First-principles data

Calculations on the etch step (*N)SiF3 + HCl(g) + NH3(g) → *NH + NH3(g) + SiClF3(g) (HCl breaking the last Si-N back bond, with NH3 as the proton's relay; once the site has reacted with 2 HF) on β-Si3N4(0001) with 6.0 NH2 and 6.0 NH per nm² (1.50 nm² cell) with rev-vdW-DF2//r2SCAN+rVV10 (remark: r2SCAN+rVV10 missed its lab check on barriers; a higher saddle may lie on the way) yield a transition-state energy (relative to the separated reactants) of -0.47 eV and a reverse barrier (from the adsorbed products) of 0.98 eV.